Simulation summary

Task: estimate the PBEsol ΔSCF on r2SCAN+rVV10 geometries result for a C atom (bonded to H and 2 O) of intact adsorbed HCOOH on hydroxylated m-HfO₂(1̄11) termination (per nm²: 2.3 terminal OH, 2.3 μ-OH, 2.3 H₂O) (coverage 0.76 per nm²) (remark: not checked against measurements; at best metastable, as a reacted form is lower; less sure, as electrons probably drifted into a level that the hole pulls down).
Answer: C 1s core-level binding energy shift ΔE_B referenced to C coordinated by H and 2 O in the free HCOOH molecule -1.77 eV